monoclinic LaBiO₄ (001) (C2/c, #15), 4.1-Å-thick slab | LDA | computed energy gap: 1.26 eV
tetragonal RaMnSbF (101) (P4/nmm, #129), 8.2-Å-thick slab | GGA-PBEsol (remark: not the ground state) | workfunction: 2.11 eV
hexagonal TaSn₂ (0001) (P6₄22, #181), 9.8-Å-thick slab | HSEsol+SOC | computed energy gap: 0.00 eV
trigonal Hf₂ZrC₃ (P3̄m1, #164), neutral V(Zr) center, 36-atom supercell, elemental reference states | mBEEF (remark: doubtful: it includes the strain energy of another functional's geometry) | formation enthalpy: 9.61 eV